Calculated properties

- zeta-dimanganese nitride [Pbcn, orthorhombic]: r²SCAN lattice constant a 4.386 Å, lattice constant b 5.617 Å, lattice constant c 4.866 Å, density 6.864 g/cm³, mean distance to the nearest neighbour 1.943 Å; vs experiment: Mn2N (phase not stated): density 6.51 g/cm³ (X-ray)
- W3Mo3Pt2 [P-4m2, tetragonal], biaxially strained by -1.2% in the (001) plane: r²SCAN lattice constant a 3.921 Å, lattice constant c 8.028 Å, density 16.54 g/cm³, mean distance to the nearest neighbour 2.773 Å, shortest distance from Mo to its first shell of neighbours 2.773 Å, longest distance from Mo to its first shell of neighbours 2.808 Å
- AlB4NP4 [R3m, rhombohedral], at a pressure of 20 GPa: r²SCAN (remark: doubtful: the k-mesh, or the interpolation on it, may be too coarse) lattice constant a 3.003 Å, lattice constant c 40.47 Å
- HfV8Mo2W [P3m1, trigonal], at a pressure of 5 GPa: r²SCAN lattice constant a 4.973 Å, lattice constant c 8.008 Å, density 9.313 g/cm³, mean distance to the nearest neighbour 2.586 Å, shortest distance from V to its first shell of neighbours 2.434 Å, longest distance from V to its first shell of neighbours 2.929 Å
- Co2Ni2GeSi [P4mm]: GGA-PBEsol lattice constant a 3.387 Å, lattice constant c 5.923 Å, density 8.211 g/cm³, mean distance to the nearest neighbour 2.255 Å
- vanadium(IV) selenide [P-3m1, trigonal], AFM, alternating (0001) planes: rev-vdW-DF2 lattice constant a 3.325 Å, lattice constant c 6.152 Å, density 5.887 g/cm³, mean distance to the nearest neighbour 2.482 Å; vs experiment: VSe2 (CdI2 type (C6), P-3m1): a = 3.36, c = 6.13 Å
- InGa3BAs5 [R3m, rhombohedral]: r²SCAN lattice constant a 3.955 Å, lattice constant c 48.89 Å, density 5.335 g/cm³, mean distance to the nearest neighbour 2.365 Å, shortest distance from Ga to its first shell of neighbours 2.429 Å, longest distance from Ga to its first shell of neighbours 2.450 Å
- Ga2Mg5Bi [I4/mmm, tetragonal], biaxially strained by +1.6% in the (001) plane: r²SCAN lattice constant a 6.404 Å, lattice constant c 8.536 Å, density 4.459 g/cm³, mean distance to the nearest neighbour 3.111 Å, shortest distance from Mg to its first shell of neighbours 3.111 Å, longest distance from Mg to its first shell of neighbours 3.202 Å
- Co3Pd5 [P4/mmm], -3% biaxial strain in the (001) plane: GGA-PBEsol lattice constant a 2.586 Å, lattice constant c 15.34 Å, density 11.48 g/cm³, mean distance to the nearest neighbour 2.584 Å, shortest distance from Pd to its first shell of neighbours 2.582 Å, longest distance from Pd to its first shell of neighbours 2.807 Å
- Cd3MnS3Se [Amm2, orthorhombic], biaxially strained by +2% in the (001) plane: GGA-PBEsol lattice constant a 4.202 Å, lattice constant b 8.387 Å, lattice constant c 11.25 Å, density 4.751 g/cm³, mean distance to the nearest neighbour 2.489 Å, shortest distance from S to its first shell of neighbours 2.414 Å
- Mg3Pd4In2 [P-3m1, trigonal]: r²SCAN lattice constant a 4.527 Å, lattice constant c 8.617 Å, density 7.908 g/cm³, mean distance to the nearest neighbour 2.741 Å
- PdNi5Te6Se2 [R3m, rhombohedral], at a pressure of 1 GPa: r²SCAN lattice constant a 7.398 Å, lattice constant c 18.54 Å, density 7.500 g/cm³, mean distance to the nearest neighbour 2.456 Å, shortest distance from Pd to its first shell of neighbours 2.436 Å, longest distance from Pd to its first shell of neighbours 2.567 Å